formula, space group, system, functional, remark, result
tetragonal ordered Mg0.75Cd0.25O, P4/mmm, "Fe on the Mg site (site 2 of 2), biaxial ε∥ = -2% on (001), doping level 1/12", WC, -, net spin moment of the cell 4.03 μB; largest spin moment on one atom 3.527 μB
monoclinic NbO5Ta, P2/m, "As on the O site (site 5 of 6), 5% As-doped", r2SCAN, doubtful, net spin moment of the cell 1.004 μB
rhombohedral Al6C3N2, R-3m, "S on the N site, 1 out of 6", PBE, "doubtful: the moment doesn't fit the electron count, so bands are partly filled on this k-mesh", net spin moment of the cell 0.630 μB; largest spin moment on one atom 0.011 μB
rhombohedral AuLaO2, R-3m, "Ni on the Au site, 14.3% Ni-doped", PBEsol, -, net spin moment of the cell 1 μB; largest spin moment on one atom 0.817 μB
calcite LuBO3, R-3c, "Cl substituting for O, 5.56% Cl", revPBE, -, net spin moment of the cell 1 μB
2H-carborundum, P63mc, "N on the C site, 1 out of 24", PBEsol, doubtful, net spin moment of the cell 0.394 μB; largest spin moment on one atom 0.002 μB
caesium silver indium chloride double perovskite, Fm-3m, "Se on the Cl site, 8.33% Se-doped", SCAN, -, net spin moment of the cell 1 μB; largest spin moment on one atom 0.367 μB
vacancy-ordered double perovskite Rb2SnCl6, Fm-3m, "Ga substituting for Sn, 1 in 4", PBE+D3(BJ), doubtful, net spin moment of the cell 0.268 μB; largest spin moment on one atom 0.027 μB